Simulation summary

Formula & Symmetry & Case & Functional & Calculated smallest direct gap [eV] \\
\hline
Zr2La2O7 pyrochlore & - & +1.5% uniaxial strain along [001] & DFT (PBE) & 3.961 \\
ordered Ga0.5Al0.5P0.875As0.125 & P3m1 & -1% uniaxial strain along [0001] & PBE0@PBE & 2.679 \\